First-principles data

| crystal | symmetry | system | theory | result |
|---|---|---|---|---|
| Lu3InN4 | Pm-3m | - | r2SCAN | net magnetic moment 0.00 μB/atom |
| NaGaSiS$_4$ | I222 | - | HSEsol | volume 22.7 Å³/atom |
| Ba$_5$Mn$_3$O$_{12}$ | R$\bar{3}$m | - | r2SCAN+U | net magnetic moment 0.00 μB/atom |
| Tl$_2$HgCl$_4$ | P4/mmm | - | r2SCAN+rVV10 | volume 31.1 Å³/atom |
| NaBa2LuO2(O2)2 | C2 | - | HSE06 | theoretical band gap 5.04 eV |
| SmCu2O4 | C2/c | - | PBE | volume 11.7 Å³/atom |
| Co$_5$Be$_4$Si | P4/m | - | r2SCAN | net magnetic moment 0.00 μB/atom |
| LiGaS2 | I-42d | - | r2SCAN | mean electron effective mass 0.41 m_e |
| CrVO4-type InPO4 | Cmcm | - | r2SCAN0 | net magnetic moment 0.00 μB/atom |
| KAu | Pnma | - | PBE | theoretical band gap 0.65 eV |
| HgCH$_3$Cl | P2$_1$/m | - | r2SCAN+D4 | formation energy -0.30 eV/atom |
| AlBS$_3$ | P$\bar{1}$ | - | HSEsol | net magnetic moment 0.00 μB/atom |
| Li$_2$TcO$_3$ | C2/m | - | r2SCAN | density 5.10 g/cm³ |
| Nb$_3$Os$_5$H$_2$ | Cmmm | - | r2SCAN | volume 12.8 Å³/atom |
| W3Si6C6N14 | P-62m | - | r2SCAN+rVV10 | volume 9.8 Å³/atom |
| Sc$_2$Te$_3$ | Fddd | element: Sc | r2SCAN+U+V (U and V by linear response) | largest moment of an atom by r2SCAN+U+V 0.00 μB |